[r2SCAN+rVV10] polar orthorhombic HfO₂ (space group 29) with a cation-site Te fraction of 12.5%, zero stress, single Hf₂₈Te₄O₆₄ SQS cell, homogeneous polarization switching with polar and spacer layers interchanged (remark: this method missed its lab check; real films switch at far lower fields): Ec,int from the path's maximum slope, forward direction = 17.9 MV/cm, Ec,int from the path's maximum slope, backward direction = 16.0 MV/cm
[PBEsol] La-doped polar orthorhombic Hf₀.₅Zr₀.₅O₂ (Pca2₁) with La on 6.25% of cation sites and charge-compensating vacancies on 1.56% of O sites, (111) film, +1% biaxial strain, Hf₁₅Zr₁₅La₂O₆₃ SQS cell, homogeneous polarization switching via the tetragonal phase (remark: the same calculation in r2SCAN+rVV10 missed its lab check; the tetragonal structure is no minimum here, so the path may pass by others; real films switch at far lower fields): Ec,int from the path's maximum slope, forward direction = 9.7 MV/cm, Ec,int from the path's maximum slope, backward direction = 6.3 MV/cm
[LDA] polar orthorhombic (Pca21) ZrO2 with Sc on 6.25% of the cation sites and compensating vacancies on 1.56% of the O sites, (001) film at -1% biaxial strain, one quasi-random Zr30Sc2O63 cell, uniform polarization reversal with oxygen crossing the cation planes, through Pbcm (remark: the same calculation in r2SCAN+rVV10 missed its lab check; real films switch at far lower fields): Ec,int from the path's maximum slope, forward direction = 17.0 MV/cm, Ec,int from the path's maximum slope, backward direction = 16.8 MV/cm
[PBEsol] HfO₂ doped with 6.25% Mo (cation-site basis) in the polar orthorhombic Pca2_1 phase, with 3.12% cation vacancies (cation-site basis) as charge compensation, fully relaxed, one Hf₂₉Mo₂O₆₄ SQS, uniform switching through the tetragonal P4_2/nmc structure (remark: the same calculation in r2SCAN+rVV10 missed its lab check; the tetragonal structure is distorted; real films switch at far lower fields): Ec,int from the path's maximum slope, forward direction = 18.6 MV/cm, Ec,int from the path's maximum slope, backward direction = 11.5 MV/cm
[LDA] B-doped polar orthorhombic HfO₂ (Pca2₁) with B on 6.25% of cation sites and charge-compensating vacancies on 1.56% of O sites, no applied stress, one quasirandom Hf₃₀B₂O₆₃ supercell, single-domain homogeneous reversal, Pbcm-mediated, O crossing from one side of the cation planes to the other (remark: the same calculation in r2SCAN+rVV10 missed its lab check; real films switch at far lower fields): Ec,int from the path's maximum slope, forward direction = 41.3 MV/cm, Ec,int from the path's maximum slope, backward direction = 25.2 MV/cm
[r2SCAN] wurtzite-structure AlN containing 4.17 at.% zinc and 4.17 at.% zirconium relative to total cations, stress-free, one Al₄₄Zn₂Zr₂N₄₈ SQS, homogeneous ferroelectric reversal along the path through the layered-hexagonal nonpolar reference (remark: the same calculation in r2SCAN+rVV10 missed its lab check; real films switch at far lower fields): Ec,int from the path's maximum slope, forward direction = 28.7 MV/cm, Ec,int from the path's maximum slope, backward direction = 28.7 MV/cm
[LDA] wurtzite-structure AlN containing 25 at.% magnesium and 12.5 at.% tantalum relative to total cations, biaxially strained (-2%) (0001) film, single Al₃₀Mg₁₂Ta₆N₄₈ SQS, coherent polarization reversal through the layered hexagonal phase (remark: the same calculation in r2SCAN+rVV10 missed its lab check; real films switch at far lower fields): Ec,int from the path's maximum slope, forward direction = 30.2 MV/cm, Ec,int from the path's maximum slope, backward direction = 28.5 MV/cm
[r2SCAN] polar orthorhombic (Pca21) Hf0.5Zr0.5O2 with Ge on 6.25% of the cation sites, (001) film at -2% biaxial strain, one quasi-random Hf15Zr15Ge2O64 cell, uniform polarization reversal through the tetragonal structure (remark: the same calculation in r2SCAN+rVV10 missed its lab check; real films switch at far lower fields): Ec,int from the path's maximum slope, forward direction = 9.3 MV/cm, Ec,int from the path's maximum slope, backward direction = 10.9 MV/cm
[PBEsol] wurtzite-structure AlN containing 12.5 at.% zinc and 12.5 at.% zirconium relative to total cations, stress-free, one Al₃₆Zn₆Zr₆N₄₈ SQS, homogeneous ferroelectric reversal along the path through the layered-hexagonal nonpolar reference (remark: the same calculation in r2SCAN+rVV10 missed its lab check; real films switch at far lower fields): Ec,int from the path's maximum slope, forward direction = 18.2 MV/cm, Ec,int from the path's maximum slope, backward direction = 18.5 MV/cm
[LDA] Sc-doped polar orthorhombic Hf₀.₅Zr₀.₅O₂ (Pca2₁) with Sc on 6.25% of cation sites and charge-compensating vacancies on 1.56% of O sites, uniform cation-plane-crossing switching path through Pbcm (oxygen crosses), (001) film, ε_biax = +1%, one quasirandom Hf₁₅Zr₁₅Sc₂O₆₃ cell (remark: the same calculation in r2SCAN+rVV10 missed its lab check; real films switch at far lower fields): Ec,int from the path's maximum slope, forward direction = 17.2 MV/cm, Ec,int from the path's maximum slope, backward direction = 16.9 MV/cm
[LDA] polar orthorhombic (Pca21) HfO2 with Y on 6.25% of the cation sites and Nb on 6.25% of the cation sites, stress-free, one quasi-random Hf28Y2Nb2O64 cell, uniform polarization reversal with oxygen crossing the cation planes, through Pbcm (remark: the same calculation in r2SCAN+rVV10 missed its lab check; real films switch at far lower fields): Ec,int from the path's maximum slope, forward direction = 18.3 MV/cm, Ec,int from the path's maximum slope, backward direction = 18.2 MV/cm
[PBEsol] Ca-doped polar orthorhombic HfO₂ (Pca2₁) with Ca on 3.12% of cation sites and charge-compensating vacancies on 1.56% of O sites, biaxially strained (+2%) (111) film, single Hf₃₁CaO₆₃ SQS, coherent polarization reversal by exchange of the polar and nonpolar spacer layers (remark: the same calculation in r2SCAN+rVV10 missed its lab check; another path to the same state is lower; real films switch at far lower fields): Ec,int from the path's maximum slope, forward direction = 14.5 MV/cm, Ec,int from the path's maximum slope, backward direction = 13.1 MV/cm
[PBEsol] polar orthorhombic (Pca21) ZrO₂, (001) film at +1% in-plane biaxial strain, single-domain switching, cross-plane oxygen motion through Pbcm (remark: the same calculation in r2SCAN+rVV10 missed its lab check; real films switch at far lower fields): Ec,int from the path's maximum slope, forward direction = 14.4 MV/cm, Ec,int from the path's maximum slope, backward direction = 14.1 MV/cm
[LDA] oxygen-doped wurtzite Ga₀.₇₅Sc₀.₂₅N (12.5% of the anion sites) with 4.17% compensating cation vacancies, stress-free, one Ga₃₄Sc₁₂N₄₂O₆ SQS, homogeneous ferroelectric reversal along the path through the layered-hexagonal nonpolar reference (remark: the same calculation in r2SCAN+rVV10 missed its lab check; real films switch at far lower fields): Ec,int from the path's maximum slope, forward direction = 24.8 MV/cm, Ec,int from the path's maximum slope, backward direction = 24.4 MV/cm
[r2SCAN] polar orthorhombic (Pca21) HfO2 with Si on 6.25% of the cation sites, (001) film at -2% biaxial strain, one quasi-random Hf30Si2O64 cell, uniform polarization reversal through the tetragonal structure (remark: the same calculation in r2SCAN+rVV10 missed its lab check; the tetragonal structure is distorted; real films switch at far lower fields): Ec,int from the path's maximum slope, forward direction = 17.3 MV/cm, Ec,int from the path's maximum slope, backward direction = 13.8 MV/cm
[r2SCAN+rVV10] Ga,F-codoped polar orthorhombic Hf₀.₅Zr₀.₅O₂ (Pca2₁) with Ga on 3.12% of cation sites and F on 1.56% of anion sites, no applied stress, one quasirandom Zr₁₆Hf₁₅GaO₆₃F supercell, single-domain homogeneous reversal, Pbcm-mediated, O crossing from one side of the cation planes to the other (remark: this method missed its lab check; real films switch at far lower fields): Ec,int from the path's maximum slope, forward direction = 14.1 MV/cm, Ec,int from the path's maximum slope, backward direction = 14.1 MV/cm
[r2SCAN] Ca-doped polar orthorhombic Hf₀.₅Zr₀.₅O₂ (Pca2₁) with Ca on 3.12% of cation sites and charge-compensating vacancies on 1.56% of O sites, (001) film, 0% biaxial strain, Zr₁₆Hf₁₅CaO₆₃ SQS cell, homogeneous polarization switching via the tetragonal phase (remark: the same calculation in r2SCAN+rVV10 missed its lab check; real films switch at far lower fields): Ec,int from the path's maximum slope, forward direction = 10.4 MV/cm, Ec,int from the path's maximum slope, backward direction = 8.6 MV/cm
[r2SCAN+rVV10] polar orthorhombic (Pca21) HfO₂, (001)-oriented film under +1% epitaxial (biaxial) strain, coherent polarization switching through the tetragonal phase (remark: this method missed its lab check; real films switch at far lower fields): Ec,int from the path's maximum slope, forward direction = 18.3 MV/cm, Ec,int from the path's maximum slope, backward direction = 18.1 MV/cm
[r2SCAN+rVV10] Yb-doped polar orthorhombic Hf₀.₅Zr₀.₅O₂ (Pca2₁) with Yb on 12.5% of cation sites and charge-compensating vacancies on 3.12% of O sites, no applied stress, one quasirandom Hf₁₄Zr₁₄Yb₄O₆₂ supercell, single-domain homogeneous reversal, Pbcm-mediated, O crossing from one side of the cation planes to the other (remark: this method missed its lab check; real films switch at far lower fields): Ec,int from the path's maximum slope, forward direction = 22.9 MV/cm, Ec,int from the path's maximum slope, backward direction = 31.3 MV/cm
[PBEsol] Mg-doped polar orthorhombic Hf₀.₅Zr₀.₅O₂ (Pca2₁) with Mg on 3.12% of cation sites and charge-compensating vacancies on 1.56% of O sites, biaxially strained (-1%) (001) film, single Zr₁₆Hf₁₅MgO₆₃ SQS, coherent polarization reversal by exchange of the polar and nonpolar spacer layers (remark: the same calculation in r2SCAN+rVV10 missed its lab check; real films switch at far lower fields): Ec,int from the path's maximum slope, forward direction = 11.2 MV/cm, Ec,int from the path's maximum slope, backward direction = 9.7 MV/cm
[r2SCAN+rVV10] polar orthorhombic HfO₂ (space group 29) with a cation-site Zr fraction of 50%, no applied stress, one quasirandom Hf₁₆Zr₁₆O₆₄ supercell, single-domain homogeneous reversal, Pbcm-mediated, O crossing from one side of the cation planes to the other (remark: this method missed its lab check; real films switch at far lower fields): Ec,int from the path's maximum slope, forward direction = 15.5 MV/cm, Ec,int from the path's maximum slope, backward direction = 15.6 MV/cm
[PBEsol] polar orthorhombic Hf₀.₅Zr₀.₅O₂ (space group 29) with a cation-site Ce fraction of 6.25%, biaxially strained (-2%) (001) film, single Hf₁₅Zr₁₅Ce₂O₆₄ SQS, coherent polarization reversal by exchange of the polar and nonpolar spacer layers (remark: the same calculation in r2SCAN+rVV10 missed its lab check; real films switch at far lower fields): Ec,int from the path's maximum slope, forward direction = 12.4 MV/cm, Ec,int from the path's maximum slope, backward direction = 12.2 MV/cm
[r2SCAN+rVV10] polar orthorhombic (Pca21) Hf0.5Zr0.5O2 with Ca on 3.12% of the cation sites and compensating vacancies on 1.56% of the O sites, stress-free, one quasi-random Zr16Hf15CaO63 cell, uniform polarization reversal with the polar and spacer layers swapping roles (remark: this method missed its lab check; another path to the same state is lower; real films switch at far lower fields): Ec,int from the path's maximum slope, forward direction = 17.1 MV/cm, Ec,int from the path's maximum slope, backward direction = 12.3 MV/cm
[PBEsol] polar orthorhombic (Pca21) ZrO2 with Mg on 3.12% of the cation sites and compensating vacancies on 1.56% of the O sites, (111) film at +2% biaxial strain, one quasi-random Zr31MgO63 cell, uniform polarization reversal with the polar and spacer layers swapping roles (remark: the same calculation in r2SCAN+rVV10 missed its lab check; real films switch at far lower fields): Ec,int from the path's maximum slope, forward direction = 6.4 MV/cm, Ec,int from the path's maximum slope, backward direction = 5.3 MV/cm